Computed values

With PBE, we obtain for hexagonal MnTe (-4.5% axial strain along [0001] at fixed cross-section) an average nearest-neighbor distance of 2.823 Å, a minimum distance from Mn to its nearest neighbors of 2.823 Å and a d_max from Mn to its first coordination shell of 3.078 Å. Calculations on Ge2SiN4 (I-42d) ((100) in-plane biaxial strain of -2.25%, no out-of-plane cell relaxation) with r2SCAN yield an average nearest-neighbor distance of 1.747 Å, a minimum distance from Si to its nearest neighbors of 1.716 Å and a d_max from Si to its first coordination shell of 1.719 Å. With PBEsol, we obtain for MgSnO3 (R32) (lattice parameters set to CdSnO3 values) an average nearest-neighbor distance of 2.145 Å and an average Mg-site bond length (6 nearest neighbors) of 2.261 Å. With PBE, we obtain for MnCo7 (P4/mmm) ((110) in-plane biaxial strain of +2%, no out-of-plane cell relaxation) an average nearest-neighbor distance of 2.460 Å, a minimum distance from Co to its nearest neighbors of 2.448 Å and a d_max from Co to its first coordination shell of 2.511 Å. With r2SCAN, we obtain for ScNbO4 (Cmmm) (on the lattice of YNbO4) an average nearest-neighbor distance of 2.055 Å and an average Sc-site bond length (6 nearest neighbors) of 2.203 Å. Calculations on ordered In0.75Ga0.25Se (P3m1) (+2% axial strain along [11-20] at fixed cross-section) with PBE+D3(BJ) yield an average nearest-neighbor distance of 2.616 Å, a minimum distance from Ga to its nearest neighbors of 2.540 Å and a d_max from Ga to its first coordination shell of 2.624 Å. Calculations on 10H-ZnS (P63mc) (+3% biaxial strain in the (10-10) plane, other dimensions held) with PBE yield an average nearest-neighbor distance of 2.390 Å, a minimum distance from Zn to its nearest neighbors of 2.389 Å and a d_max from Zn to its first coordination shell of 2.421 Å. Calculations on Ta (Im-3m) (+2.4% uniaxial strain along [110], other dimensions held) with r2SCAN yield an average nearest-neighbor distance of 2.865 Å, a minimum distance from Ta to its nearest neighbors of 2.865 Å and a d_max from Ta to its first coordination shell of 2.911 Å. Calculations on PdNi6 (R-3) (sheared by +0.75% between the [1-100] and [0001] axes) with PBE yield an average nearest-neighbor distance of 2.484 Å, a minimum distance from Pd to its nearest neighbors of 2.558 Å and a d_max from Pd to its first coordination shell of 2.576 Å. Calculations on LaLuSc2O6 (Pm) (lattice parameters set to LaLuY2O6 values) with r2SCAN yield an average nearest-neighbor distance of 2.164 Å and a d_avg (Sc site to first-shell neighbours) of 2.211 Å. With LDA, we obtain for TiSiC2 (Cm) (lattice parameters set to ZrSiC2 values) an average nearest-neighbor distance of 1.965 Å and a d_avg (Ti site to first-shell neighbours) of 2.210 Å. With PBEsol, we obtain for a sheet of HfSSe (in-plane ε_xx = ε_yy = +1.6%) an average nearest-neighbor distance of 2.590 Å, a z_max − z_min of the atomic positions of 2.959 Å, a minimum distance from Hf to its nearest neighbors of 2.545 Å and a d_max from Hf to its first coordination shell of 2.678 Å. With PBEsol, we obtain for ordered Rb0.5K0.5AsF6 (P-1) (lattice parameters set to CsKAs2F12 values) an average nearest-neighbor distance of 1.912 Å and an average Rb-site bond length (12 nearest neighbors) of 3.109 Å. With PBE, we obtain for Ru3IrO8 (P2/m) (sheared by +4.5% between the [100] and [001] axes) an average nearest-neighbor distance of 1.955 Å, a minimum distance from Ir to its nearest neighbors of 1.987 Å and a d_max from Ir to its first coordination shell of 2.012 Å. Calculations on CuFe (P-6m2) (-3% biaxial strain in the (10-10) plane, other dimensions held) with PBEsol yield an average nearest-neighbor distance of 2.399 Å, a minimum distance from Cu to its nearest neighbors of 2.399 Å and a d_max from Cu to its first coordination shell of 2.493 Å. With PBEsol, we obtain for WMoO6 (Cmcm) (-4.5% biaxial strain in the (001) plane, other dimensions held) an average nearest-neighbor distance of 1.780 Å and a d_max from Mo to its first coordination shell of 1.885 Å.